{"compound": "BaNiO3", "space_group": "P63mc, #186", "system": "As-for-Ni substitution (As_Ni), 1 out of 6", "method": "PBEsol", "theoretical widest gap in the density of states around EF [eV]": 1.005, "theoretical energy gap between occupied and unoccupied states [eV]": 0.000}
{"compound": "RuRh", "space_group": "P-3m1, #164", "method": "HISS", "near-Fermi-level density of states (DOS, window half-width ≈ 0.2 eV) [states/eV per atom]": 0.772, "average vF [10⁵ m/s]": 6.059}
{"compound": "Ca2Cu3AlGe4", "space_group": "P-4m2, #115", "system": "neutral Ca monovacancy (V_Ca), 30 atoms per supercell", "method": "AM05", "near-Fermi-level density of states (DOS, window half-width ≈ 0.4 eV) [states/eV per atom]": 0.312}
{"compound": "SnGe9Si6", "space_group": "R3m", "system": "neutral Si vacancy (site 4 of 6), 48-atom cell, from the pure elements", "method": "r2SCAN", "remark": "doubtful: a label or description may not fit the structure that was computed", "energy of formation [eV]": 1.35}
{"compound": "Sc2Rh3Sn2", "space_group": "Cm", "method": "HSE06", "near-Fermi-level density of states (DOS, window half-width ≈ 0.4 eV) [states/eV per atom]": 0.293}
{"compound": "Cd2Zn4S5Se", "space_group": "Cm, #8", "system": "neutral Zn-on-Cd antisite defect (Zn_Cd) (next to 4 S), 36-atom simulation cell, with respect to the elemental phases", "method": "r2SCAN", "energy of formation [eV]": -0.43}
{"compound": "LaYMg4Cd2", "space_group": "P4/mmm", "method": "vdW-DF2", "elastic modulus C33 [GPa]": 62.47, "elastic modulus C44 [GPa]": 30.49, "Poisson's ratio νH in the Hill approximation": 0.259, "longitudinal sound velocity vl (polycrystalline) [km/s]": 3.912, "transverse sound velocity vt of the polycrystalline aggregate [km/s]": 2.230, "θD^el [K]": 251.1}
{"compound": "Pd6SnSb2(10-10)", "space_group": "P-62m, #189", "system": "t_film = 19.3 Å", "method": "WC", "theoretical energy band gap [eV]": 0.00}
{"compound": "Co7Pt3(100)", "space_group": "C2/m, #12", "system": "t_film = 12.8 Å", "method": "SevenNet-0 (machine-learned potential)", "surface energy σ [J m-2]": 1.85}
{"compound": "NbSi", "space_group": "P213, #198", "method": "PBEsol", "volume per atom [Å3/atom]": 15.7}
{"compound": "InAl2NP2", "space_group": "Imm2", "system": "neutral In vacancy, 30-atom cell, from the pure elements", "method": "HSE06", "remark": "doubtful: it includes the strain energy of another functional's geometry", "energy of formation [eV]": 4.62}
{"compound": "TaRh6Pt5", "space_group": "Cmmm, #65", "system": "Au-for-Pt substitution (Au_Pt) (site 2 of 3), 1 out of 15", "method": "PET-OMat-S (machine-learned potential)", "energy of substitution [eV]": 0.84}
{"compound": "δ′-NbN", "space_group": "P63/mmc, #194", "system": "Zn-for-Nb substitution (Zn_Nb), 1 out of 18", "method": "r²SCAN+SOC", "energy of substitution [eV]": 3.43}
{"compound": "Ti2SnO6(10-11)", "space_group": "P-31m, #162", "system": "t_film = 12.4 Å", "method": "LDA", "conduction band minimum below the vacuum level [eV]": 5.40}
{"compound": "CaPd2Au10", "space_group": "P-1, #2", "system": "neutral Au monovacancy (V_Au) (14-fold site), 26-atom simulation cell, with respect to the elemental phases", "method": "PBEsol", "energy of formation [eV]": 0.75}
{"compound": "RbTlC2O6", "space_group": "R-3", "system": "neutral Tl vacancy, 40-atom cell", "method": "r2SCAN", "cell spin magnetic moment [μ_B]": 3, "highest spin magnetic moment among all atomic sites [μ_B]": 0.175}